We ran r2SCAN meta-GGA on DyCu2Si2 (I4/mmm) and found that its real part of the dielectric function at 633 nm is -0.38 and its dielectric loss factor ε″ at 633 nm wavelength is 20.
We ran HSE06 hybrid DFT on AgCdAlTe3 (#8) and found that its calculated minimum direct energy gap is 1.34 eV, its calculated band gap in the presence of spin-orbit coupling is 1.21 eV and its calculated minimum direct band gap with spin-orbit coupling is 1.21 eV.